We ran r²SCAN+D3(BJ) on N(O) (site 6 of 6) in Sn₇ZnO₈ (Pmm2) (doped with 6.25% nitrogen) and found that its cell parameter a is 3.838 Å, its unit cell dimension b is 7.506 Å, its c lattice constant is 9.396 Å, its average distance from the impurity site to the 4 nearest atoms is 2.172 Å and its ΔV_atom/V_atom is -1.424 %. We ran DFT-PBE on Mg₈Zn₄O₁₁Cl (P3m1) and found that its cell parameter a is 6.192 Å and its c lattice constant is 7.672 Å. When Nb substituting for Zr in ZrTiN2 (R-3m) (1 in 7) is calculated with DFT (LDA), the cell parameter a is 3.070 Å, the c lattice constant is 15.08 Å, the average distance from the impurity site to the 6 nearest atoms is 2.223 Å and the ΔV_atom/V_atom is -0.871 %. We ran DFT-PBE on As substituting for Te in ZnTe (F-43m) (12.5% As) and found that its cell parameter a is 6.096 Å, its average distance from the impurity site to the 4 nearest atoms is 2.447 Å and its ΔV_atom/V_atom is -3.241 %.